Computed values

With LDA, we obtain for TaNbC [P3m1] (+3% biaxial strain in the (11-20) plane) a density of states at the Fermi energy of 0.250 states/eV per atom, a strain-induced change in total energy of 37.05 meV/atom and an average in-plane stress (tensile positive) of 14.20 GPa. With revPBE, we obtain for TaZn2 [Fd-3m] a density of states at the Fermi energy of 0.406 states/eV per atom, an isotropic shear modulus μ (Hill approximation) of 89.54 GPa, a VRH Young's modulus of 222.9 GPa, an elastic stiffness coefficient c11 of 270.5 GPa, an elastic stiffness coefficient c12 of 82.80 GPa and an elastic stiffness coefficient c44 of 86.76 GPa. Calculations on Ta2NbSi6 [C222] with LDA yield a density of states at the Fermi energy of 0.363 states/eV per atom. Calculations on NiS [Fm-3m] (+1% biaxial strain parallel to (001)) with WC yield a density of states at the Fermi energy of 0.662 states/eV per atom and an average v_F of 6.867 10⁵ m/s. Calculations on TaGe [P63/mmc] (P = 4.5 GPa) with PBE yield a density of states at the Fermi energy of 0.497 states/eV per atom. Calculations on hcp Al with RPBE yield a density of states at the Fermi energy of 0.413 states/eV per atom. With r²SCAN, we obtain for Ge2Ga2Te5 [P-3m1] a density of states at the Fermi energy of 0.331 states/eV per atom. Calculations on MnFePt6 [P4/mmm] with r²SCAN (remark: doubtful) yield a density of states at the Fermi energy of 0.650 states/eV per atom and a spin polarization near the Fermi level of 8.78 %. With r²SCAN, we obtain for MnTe [Fm-3m] (+1.5% biaxial strain in the (111) plane, other dimensions held) (remark: not the ground state) a density of states at the Fermi energy of 0.350 states/eV per atom, an average v_F of 6.078 10⁵ m/s, a spin polarization near the Fermi level of 21.46 % and a highest spin moment of any atom of 4.434 Bohr magnetons. As measured, unstrained MnTe (NiAs type, P63/mmc) has an ordered moment of 5 μB (for Mn). With PBEsol, we obtain for TiV3O6 [R3] (+0.5% biaxial strain parallel to (0001)) a density of states at the Fermi energy of 0.586 states/eV per atom, a spin polarization near the Fermi level of 36.12 %, a highest spin moment of any atom of 1.230 Bohr magnetons, a strain-induced change in total energy of 0.461 meV/atom and an average in-plane stress (tensile positive) of 1.467 GPa. With PBE, we obtain for simple cubic Bi (P = 0.5 GPa) a density of states at the Fermi energy of 0.576 states/eV per atom, an average v_F of 16.58 10⁵ m/s, an isotropic shear modulus μ (Hill approximation) of 16.93 GPa, a VRH Young's modulus of 45.46 GPa, an elastic stiffness coefficient c11 of 124.4 GPa and an elastic stiffness coefficient c12 of 10.13 GPa. In the lab, Bi (R-3m) at ambient pressure shows a shear modulus of 11.8 GPa (291 K) and a Young's modulus of 31.7 GPa (in tension). Calculations on Si7C [P3m1] (uniaxial strain ∥ [11-20]: -1.6%) with r²SCAN yield a density of states at the Fermi energy of 0.062 states/eV per atom. With PBE, we obtain for Mn3Co3AsP2 [P-62m] (shear strain of +6.75% between the [1-100] and [11-20] directions) a density of states at the Fermi energy of 0.463 states/eV per atom, a spin polarization near the Fermi level of -40.84 %, a highest spin moment of any atom of 2.908 Bohr magnetons, a strain-induced change in total energy of 14.91 meV/atom and a σ_shear of 5.932 GPa. Calculations on Pt2CoNiSi4 [Pm] (lattice parameters set to Pt2PdNiSi4 values) with LDA yield a density of states at the Fermi energy of 0.319 states/eV per atom. With optB88-vdW, we obtain for Sr2IrNiO6 [I4/m] (at 12 GPa) a density of states at the Fermi energy of 0.464 states/eV per atom, a spin polarization near the Fermi level of 24.27 % and a highest spin moment of any atom of 1.537 Bohr magnetons. Calculations on VW [Cmmm] (+2% (001) biaxial strain, out-of-plane dimension fixed) with r²SCAN yield a density of states at the Fermi energy of 0.948 states/eV per atom and an average v_F of 4.731 10⁵ m/s. Calculations on TaZrSi2 [R-3m] with PW91 yield a density of states at the Fermi energy of 0.631 states/eV per atom and an average v_F of 4.959 10⁵ m/s. Calculations on Ag4PdNiSn2 [P-4m2] (shear strain of +1.5% between the [001] and [110] directions) with SCAN (remark: doubtful) yield a density of states at the Fermi energy of 0.390 states/eV per atom. With rVV10, we obtain for ScGe2GaTe5 [P3m1] a density of states at the Fermi energy of 0.438 states/eV per atom. With PBEsol, we obtain for Sr2TiRuO6 [I4/m] a density of states at the Fermi energy of 0.231 states/eV per atom, a spin polarization near the Fermi level of -94.16 % and a highest spin moment of any atom of 1.373 Bohr magnetons. With revPBE, we obtain for CaInAs [P-62m] a density of states at the Fermi energy of 0.518 states/eV per atom. With PBE, we obtain for BaSnO2S [P4/mmm] (P = 2.5 GPa) a density of states at the Fermi energy of 0.127 states/eV per atom. Calculations on RuO2 [I41/amd] with PBE yield a density of states at the Fermi energy of 0.686 states/eV per atom. With LDA, we obtain for SnCuO2 [Cm] a density of states at the Fermi energy of 0.281 states/eV per atom.